DFT results

## ScB3N4 (space group Amm2), Imm2-ordered
r²SCAN results
remark: doubtful: a label or description may not fit the structure that was computed
energy relative to the P-43m order: -236.8 meV/atom